Simulation summary

Crystal & Space group & Case & Theory & Remark & Result & measured \\
\hline
SrCaMgTe3 & C2/c & - & HSE06 hybrid DFT & - & lowest ω$_{opt}$(Γ) (< 0 if imaginary) -76.39 cm^-1 & - \\
Cd$_2$Zn$_2$S$_3$Te & R3m & -1% biaxial strain parallel to (0001) & r2SCAN meta-GGA & - & lowest ω$_{opt}$(Γ) (< 0 if imaginary) 21.89 cm^-1 & - \\
In5GaN2Bi4 & C2 & - & PET-OMat-S (machine-learned potential) & - & lowest ω$_{opt}$(Γ) (< 0 if imaginary) 30.17 cm^-1 & - \\
BaMg$_2$S$_3$ & Immm & - & DFT (PBEsol) & - & conduction-band effective mass 0.43 m_e & - \\
Pd$_4$Se & P$\bar{4}$2$_1$c & - & DFT (PBEsol) & - & theoretical band gap 0.00 eV & band gap = 0 eV (a metal, no gap) \\
YC & Cmcm & - & r2SCAN+SOC & - & theoretical band gap 0.00 eV & - \\
ScGaAl$_2$N$_4$ & Cmmm & -1% biaxial strain parallel to (100) & PET-OMat-S (machine-learned potential) & - & average lattice thermal conductivity at 300 K 13.08 W/(m·K); mean phonon thermal conductivity κ$_{ph}$ at 300 K, excluding phonon-isotope scattering 13.15 W/(m·K) & - \\
NaK$_3$TiS$_4$ & P$\bar{4}$3m & - & DFT (PBEsol) & without LO-TO splitting & ω$_{max}$(Γ) 401 cm^-1 & - \\
Cu$_2$ZnSiSe$_2$Te$_2$ & Fmm2 & - & PET-OMAD-S (machine-learned potential) & - & lowest ω$_{opt}$(Γ) (< 0 if imaginary) 53.68 cm^-1 & - \\
CaAgMgSi2 & I-4m2 & - & DFT (PBEsol) & - & volume 19.4 Å3/atom & - \\
TaPt$_2$ & I4/mmm & - & WC & - & mean density of states in a window of roughly ±0.2 eV centred on E$_F$ 0.414 states/eV per atom; mean Fermi velocity ⟨v$_F$⟩ 5.120 10⁵ m/s & - \\
NaGaAs & C2/m & at 6 gigapascals & PET-MAD-S 1.6 (machine-learned potential) & without LO-TO splitting & ω$_{max}$(Γ) 291 cm^-1 & - \\
NiB4 & R-3m & +1% biaxial strain in the (0001) plane & SG4 & - & volume 7.3 Å3/atom & - \\
InNi$_2$Sn & P4/mmm & with the lattice vectors of PdNi$_2$Sn & DFT-LDA & - & mean density of states in a window of roughly ±0.2 eV centred on E$_F$ 0.394 states/eV per atom; mean Fermi velocity ⟨v$_F$⟩ 6.647 10⁵ m/s; highest spin magnetic moment among all atomic sites 0.000 μ_B & - \\
InAlO$_3$ & R3m & -3.6% biaxial strain parallel to (11$\bar{2}$0) & DFT (PBEsol) & - & theoretical direct band gap 2.647 eV & - \\
MgHgTeSe & Pmm2 & - & WC & - & volume 30.6 Å3/atom & - \\
MoAu$_6$Zn & P4/mmm & - & HSE06 hybrid DFT & without LO-TO splitting & ω$_{max}$(Γ) 160 cm^-1 & - \\
Sc$_2$AuIn & P4/mmm & - & r2SCAN meta-GGA & - & length of lattice vector a 3.370 angstrom; length of lattice vector c 7.365 angstrom; ρ$_{calc}$ 7.975 g/cm³; mean nearest-neighbor separation 2.969 angstrom; shortest Sc nearest-neighbour distance 2.925 angstrom; maximum distance from Sc to its first-shell neighbors 3.392 angstrom & - \\
ordered GeS$_{0.5}$Se$_{1.5}$ & Cm & - & DFT-LDA & - & conduction-band effective mass 0.51 m_e & - \\
HfSe$_3$ & P2$_1$/m & under uniaxial strain of +1.5% in the [010] direction & rVV10 & - & volume 24.6 Å3/atom & - \\
AgIn$_2$ & Fm$\bar{3}$m & - & HISS & without LO-TO splitting & ω$_{max}$(Γ) 128 cm^-1 & - \\
LaCuZn2 & R3m & on the lattice of LaPtZn2 & r2SCAN meta-GGA & - & mean density of states in a window of roughly ±0.2 eV centred on E$_F$ 0.710 states/eV per atom; mean Fermi velocity ⟨v$_F$⟩ 3.713 10⁵ m/s; free-carrier plasma energy averaged over all directions 4.145 eV; unscreened plasma energy in the basal plane 4.684 eV; Drude plasma frequency for light polarized along c 2.768 eV; ρ × λ (directional average) 15.45 10⁻¹⁶ Ω m² & - \\
Fr$_2$BaSrF$_6$ & Fm$\bar{3}$m & - & DFT (PBEsol) & - & ΔH$_f$ -3.34 eV atom⁻¹ & - \\
ordered Mg$_{0.25}$Zn$_{0.75}$O & Pmmm & - & DFT (PBEsol) & - & volume 9.7 Å3/atom & - \\